First-principles data

Compound & Space group & Functional & Remark & net magnetic moment μ [Bohr magnetons per atom] \\
\hline
tetragonal LiFe5 & #123 & HSEsol & - & 2.44 \\
trigonal OsBaAsO6 & #149 & PBEsol+SOC & not the ground state & 0.22 \\